We ran PET-OMat-S (machine-learned potential) on tetragonal B1 C1 Nd1 (space group I4mm, no. 107) and found that its lowest optical phonon frequency at Γ (imaginary shown as negative) is 159.2 cm-1.
When orthorhombic Ir1 Pd1 Si1 (space group Amm2, no. 38) is calculated with PET-OMat-S (machine-learned potential), the lowest optical phonon frequency at Γ (imaginary shown as negative) is 55.65 cm-1.
When tetragonal Br6 K2 Pb1 Sn1 (space group P4/mmm, no. 123) is calculated with PET-OMat-S (machine-learned potential), the lowest optical phonon frequency at Γ (imaginary shown as negative) is -52.29 cm-1.
We ran GGA-PBEsol on tetragonal Nb1 O6 Sr2 Ti1 (space group P4/mmm, no. 123) and found that its lowest optical phonon frequency at Γ (imaginary shown as negative) is 87.57 cm-1.
We ran LDA+U on cubic perovskite KNiF₃ (+1.5% biaxial strain in the (001) plane) (remark: not the ground state) and found that its lowest optical phonon frequency at Γ (imaginary shown as negative) is 144.9 cm-1.
We ran r²SCAN on cubic Co2 P1 (space group Fm3̄m, no. 225) and found that its lowest optical phonon frequency at Γ (imaginary shown as negative) is 314.7 cm-1.
When orthorhombic Li1 Sb1 Sn1 (space group Cmc2₁, no. 36) is calculated with PET-OMAD-S (machine-learned potential), the lowest optical phonon frequency at Γ (imaginary shown as negative) is 43.71 cm-1.
When hexagonal In3 N1 Te3 (space group P6̄2m, no. 189) is calculated with PET-OMat-S (machine-learned potential), the lowest optical phonon frequency at Γ (imaginary shown as negative) is -84.01 cm-1.